{"compound": "monoclinic HfW2ZrSi4", "space_group": "Pm", "method": "optB88-vdW", "remark": "doubtful: it includes the strain energy of another functional's geometry", "heat of formation [eV per atom]": -0.3}
{"compound": "orthorhombic Ca6PtAg", "space_group": "Amm2", "method": "TM", "density of electronic states g(E) within roughly 0.2 eV on either side of the Fermi level [states/eV per atom]": 0.772}
{"compound": "trigonal Ti2TaAl3", "space_group": "P-3m1", "method": "LDA+SOC", "calculated bandgap energy [eV]": 0.0}
{"compound": "orthorhombic Ba3GeS3O2", "space_group": "Cmm2", "method": "GGA-PBEsol", "remark": "doubtful", "hole effective mass mh* harmonically averaged over directions [m_0]": 0.676}
{"compound": "hexagonal NbPtGe", "space_group": "P6_3mc", "method": "PET-OMAD-S (machine-learned potential)", "arithmetic mean of the Voigt and Reuss shear moduli [GPa]": 58.48, "aggregate Young's modulus Y (VRH) [GPa]": 159.0, "elastic stiffness c11 [GPa]": 299.1, "elastic stiffness c12 [GPa]": 207.2, "elastic stiffness c13 [GPa]": 133.8, "elastic stiffness c33 [GPa]": 214.7}
{"compound": "trigonal Sc2YAlN4", "space_group": "P3m1", "method": "GGA-PBEsol", "static dielectric constant ε0": 14}
{"compound": "RuRh2Ga3", "space_group": "P4/mmm", "method": "HSE06", "density of electronic states g(E) within roughly 0.2 eV on either side of the Fermi level [states/eV per atom]": 0.173}
{"compound": "tetragonal Ni6Ga4AlSn", "space_group": "I4/mmm", "method": "GGA-PBEsol", "density of electronic states g(E) within roughly 0.4 eV on either side of the Fermi level [states/eV per atom]": 0.390, "arithmetic mean of the Voigt and Reuss shear moduli [GPa]": 45.55, "aggregate Young's modulus Y (VRH) [GPa]": 125.3, "elastic stiffness c11 [GPa]": 260.1, "elastic stiffness c12 [GPa]": 95.00, "elastic stiffness c13 [GPa]": 148.6}